DFT results

compound	space group	functional	reflectance at 5000 nm by DMFT [%]
Co3Ni	No. 194	r²SCAN+DMFT at 600 K with a fixed double counting	92